Calculated properties

## Mo2Se3Te, two-dimensional (2D) nanosheet
PBE0@PBE results
remark: doubtful
VBM depth below vacuum: 5.46 eV